{"compound": "P_Se-substituted γ-InSe (R3m) at an P fraction of 3.12% on the Se site, 5.3×10²⁰ cm⁻³", "system": "bulk van der Waals crystal, ordered neutral dopants on the site next to 3 In in the layer's lower half along z, lattice fixed at undoped-host r2SCAN+rVV10 values, 3m site, without spin-orbit coupling", "method": "HSE06 on r2SCAN+rVV10 geometries", "remark": "this method missed its lab check; another form is close in energy, and other methods may prefer it", "rise of the absorption edge (undoped host with as many holes in rigid bands) [eV]": 0.624, "optical effective mass (undoped host with as many holes in rigid bands) [m_e]": 0.529, "unscreened plasma energy (undoped host with as many holes in rigid bands) [eV]": 1.18}
{"compound": "CdTe (F-43m) with N replacing 1.56% of the Te atoms (2.3×10²⁰ cm⁻³)", "system": "without spin-orbit coupling, r2SCAN+rVV10 cell size and shape kept as before doping, periodically spaced neutral dopants", "method": "TASK on r2SCAN geometries", "remark": "the same calculation in HSE06 missed its lab check", "rise of the absorption edge (undoped host with as many holes in rigid bands) [eV]": 0.161, "optical effective mass (undoped host with as many holes in rigid bands) [m_e]": 0.604, "unscreened plasma energy (undoped host with as many holes in rigid bands) [eV]": 0.718}
{"compound": "Ce-substituted In2O3 (Ia-3, 3.12% of In atoms replaced, dopant density 9.5×10²⁰ cm⁻³)", "system": "periodic supercell, dopant charge state q = 0, site next to 6 O, undoped r2SCAN cell parameters, site point group 2, SOC not included", "method": "TASK on r2SCAN geometries", "remark": "the same calculation in HSE06 missed its lab check; another form is close in energy, and other methods may prefer it; dopant states pin the Fermi level, so the carrier count is an estimate", "rise of the absorption edge (undoped host with as many electrons in rigid bands) [eV]": 0.616, "optical effective mass (undoped host with as many electrons in rigid bands) [m_e]": 0.325, "unscreened plasma energy (undoped host with as many electrons in rigid bands) [eV]": 1.17}
{"compound": "MgZnO2 in space group Pmc2₁ doped to 1.3×10²¹ cm⁻³ with Mo on the Mg sublattice (6.25% of sites)", "system": "ordered alloy, periodic array of neutral dopants, at the undoped r2SCAN lattice, site symmetry 1, no spin-orbit coupling", "method": "r2SCAN", "remark": "the same calculation in HSE06 missed its lab check; another form is close in energy, and other methods may prefer it", "rise of the absorption edge (undoped host with as many electrons in rigid bands) [eV]": 1.109, "optical effective mass (undoped host with as many electrons in rigid bands) [m_e]": 0.506, "unscreened plasma energy (undoped host with as many electrons in rigid bands) [eV]": 1.90}
{"compound": "heavily bromine-doped ZnTe (F-43m, 1.1×10²¹ dopant atoms/cm³ on 6.25% of the tellurium sites)", "system": "without spin-orbit coupling, r2SCAN+rVV10 cell size and shape kept as before doping, periodically spaced neutral dopants", "method": "TASK on r2SCAN geometries", "remark": "the same calculation in HSE06 missed its lab check", "rise of the absorption edge (undoped host with as many electrons in rigid bands) [eV]": 0.683, "optical effective mass (undoped host with as many electrons in rigid bands) [m_e]": 0.304, "unscreened plasma energy (undoped host with as many electrons in rigid bands) [eV]": 2.25}
{"compound": "InSb (F-43m) with S on 1.56% of the Sb sites (2.3×10²⁰ cm⁻³)", "system": "periodic array of neutral dopants, at the undoped r2SCAN+rVV10 lattice, no spin-orbit coupling", "method": "r2SCAN", "remark": "the same calculation in HSE06 missed its lab check", "rise of the absorption edge (undoped host with as many electrons in rigid bands) [eV]": 0.889, "optical effective mass (undoped host with as many electrons in rigid bands) [m_e]": 0.161, "unscreened plasma energy (undoped host with as many electrons in rigid bands) [eV]": 1.39}
{"compound": "cubic ZnS (F-43m) with I on 3.12% of the S sites (8.0×10²⁰ cm⁻³)", "system": "periodic array of neutral dopants, at the undoped r2SCAN lattice, no spin-orbit coupling", "method": "LAK on r2SCAN geometries", "remark": "the same calculation in HSE06 missed its lab check; the sampled k-points may miss some valleys", "rise of the absorption edge (undoped host with as many electrons in jellium) [eV]": 1.039, "optical effective mass (undoped host with as many electrons in jellium) [m_e]": 0.462, "unscreened plasma energy (undoped host with as many electrons in jellium) [eV]": 1.54}
{"compound": "MgZnO2 (Pmc21) with F on 6.25% of the O sites (2.6×10²¹ cm⁻³)", "system": "ordered alloy, periodic array of neutral dopants, site beside 2 Mg and 2 Zn, at the undoped r2SCAN lattice, site symmetry m, no spin-orbit coupling", "method": "LAK on r2SCAN geometries", "remark": "the same calculation in HSE06 missed its lab check; another form is close in energy, and other methods may prefer it", "rise of the absorption edge (undoped host with as many electrons in rigid bands) [eV]": 1.577, "optical effective mass (undoped host with as many electrons in rigid bands) [m_e]": 0.596, "unscreened plasma energy (undoped host with as many electrons in rigid bands) [eV]": 2.47}